amorphous InGaZnO4 of low density (5.53 g/cm³), Ga atom (bonded to 5 O at 1.83 to 2.18 Å), defect-free, quenched sample 2; r2SCAN meta-GGA (remark: such values missed their lab check; a learned potential made the glass); ⁷¹Ga QCC (C_Q) 20.7 MHz; electric-field-gradient (EFG) asymmetry η 0.58